DFT results

* cubic MgYNi₄ in F-43m, no. 216: r2SCAN meta-GGA (remark: without LO-TO splitting) maximum zone-center phonon frequency (no LO-TO splitting) 299 cm^-1
* monoclinic La₃YO₈ in Cm, no. 8: AM05 directional harmonic mean hole mass ⟨1/m_h*⟩⁻¹ 1.387 m_0, energy of mixing ΔE_mix (reference states: LaO₂ and YO₂, both in space group Amm2) -0.212 meV atom⁻¹
* NaScTi2O6 in R3: SG4 (remark: doubtful) m_e* 1.68 m_0
* cubic YAg₅ in F-43m, no. 216: PBEsol+U volume per atom 18.8 A^3/atom
* tetragonal Mo₇Cu in P4/mmm, no. 123, in the Mo₇Ag lattice: HISS electronic density of states near the Fermi level (within about 0.2 eV) 0.652 states/eV per atom
* hexagonal Mo₄SiC₂P in P-6m2, no. 187: AM05 volume per atom 12.4 A^3/atom
* cubic Ca₆HfO₈ in Fm-3m, no. 225: HSE06+BSE binding energy E_bind of the lowest momentum-direct exciton 0.775 eV, energy of the lowest optically active exciton 5.133 eV, index of refraction at 589 nm (excitons included) 1.891
* trigonal TiMo₃C₂P₂ in P3m1, no. 156: MACE-MPA-0 (machine-learned potential) c44 171.9 GPa, Poisson's ratio (Voigt–Reuss–Hill average) 0.269, polycrystalline longitudinal elastic wave velocity v_l 7.761 km/s, transverse sound velocity v_t of the polycrystalline aggregate 4.361 km/s, elastic-constant Debye temperature T_D 628.3 K
* monoclinic Ti₄As₄TeSe₃ in C2, no. 5: DFT-LDA electronic density of states near the Fermi level (within about 0.4 eV) 0.240 states/eV per atom
* η-Mn₃N₂, [001] axis strained uniaxially by -1.6%: PBEsol+DMFT largest persistent d-electron local moment in the paramagnet 4.167 μ_B, largest instantaneous d-electron local moment 4.276 μ_B
* tetragonal BaPdSnSi₂ in I4mm, no. 107, +3% shear, axes [001] and [110]: OFR2 electronic density of states near the Fermi level (within about 0.2 eV) 0.358 states/eV per atom, strain-induced change in total energy 2.998 meV atom⁻¹, shear stress component 1.388 GPa
* rhombohedral SnGe in R-3m, no. 166, at a pressure of 2 GPa: DFT (PBEsol) volume per atom 27.7 A^3/atom
* Ti6InSn in P-6m2: r2SCAN meta-GGA electronic density of states near the Fermi level (within about 0.2 eV) 0.815 states/eV per atom
* monoclinic In₂HgTe₂ in P2₁/m, no. 11: r2SCAN meta-GGA elastic-constant Debye temperature T_D 100.6 K
* tetragonal Ti₂Ru in P4/mmm, no. 123: r2SCAN meta-GGA electrical resistivity at 300 K 45.7 micro-ohm cm
* rhombohedral ZnIrF₆ in R-3, no. 148: PBEsol+U+SOC total magnetic moment per atom 0.00 μB per atom